Simulation summary

Ru-1212 (Sr2GdCu2RuO8) (P4/mbm, #127) / r²SCAN / mean vibrational frequency: 293 cm-1 / θD (from mean phonon frequency): 562 K / largest gap in the phonon spectrum: 0 cm-1 / zero-point energy: 54.5 meV per atom / isochoric specific heat capacity (298 K): 0.419 J/g·K
Ca4Sb2Te (I-42d, #122) / r2SCAN+rVV10 / average phonon frequency of the Ca atoms: 156 cm-1 / average phonon frequency of the Sb atoms: 102 cm-1 / average phonon frequency of the Te atoms: 88 cm-1
C2H5N3OS (P2_1/c, #14) / r2SCAN+rVV10 / average phonon frequency of the C atoms: 906 cm-1 / average phonon frequency of the H atoms: 1690 cm-1 / average phonon frequency of the O atoms: 459 cm-1 / average phonon frequency of the N atoms: 715 cm-1 / average phonon frequency of the S atoms: 237 cm-1
copper mercury tin sulfide (Cu2HgSnS4) (I-42m, #121) / r²SCAN / mean vibrational frequency: 178 cm-1 / θD (from mean phonon frequency): 342 K / largest gap in the phonon spectrum: 75 cm-1 / zero-point energy: 33.1 meV per atom / isochoric specific heat capacity (298 K): 0.321 J/g·K
CuAlHfS4 (Imma) / r²SCAN / average phonon frequency of the Cu atoms: 121 cm-1 / average phonon frequency of the Al atoms: 252 cm-1 / average phonon frequency of the Hf atoms: 105 cm-1 / average phonon frequency of the S atoms: 268 cm-1
AuBe5-type ZrCu5 / r²SCAN / average phonon frequency of the Zr atoms: 142 cm-1 / average phonon frequency of the Cu atoms: 169 cm-1
Cu3MnSe2S2 (Cmm2, #35) / r²SCAN / average phonon frequency of the Cu atoms: 136 cm-1 / average phonon frequency of the Mn atoms: 235 cm-1 / average phonon frequency of the Se atoms: 151 cm-1 / average phonon frequency of the S atoms: 264 cm-1
calcium germanide (CaGe3) (I4/mmm, #139) / r²SCAN / average phonon frequency of the Ca atoms: 155 cm-1 / average phonon frequency of the Ge atoms: 121 cm-1
ordered Ba0.5Ca0.5S (R-3m, #166) / r2SCAN+rVV10 / average phonon frequency of the Ba atoms: 95 cm-1 / average phonon frequency of the Ca atoms: 171 cm-1 / average phonon frequency of the S atoms: 197 cm-1
ordered Cd0.25Zn0.75O (P3m1, #156) / r²SCAN / average phonon frequency of the Cd atoms: 125 cm-1 / average phonon frequency of the Zn atoms: 180 cm-1 / average phonon frequency of the O atoms: 429 cm-1
Ag2Mn2GeS6 (C2/m) / r²SCAN / mean vibrational frequency: 192 cm-1 / θD (from mean phonon frequency): 368 K / largest gap in the phonon spectrum: 0 cm-1 / zero-point energy: 35.7 meV per atom / isochoric specific heat capacity (298 K): 0.426 J/g·K
TiOCl (Pmmn, #59) / r2SCAN+U+rVV10 / average phonon frequency of the Ti atoms: 271 cm-1 / average phonon frequency of the O atoms: 434 cm-1 / average phonon frequency of the Cl atoms: 189 cm-1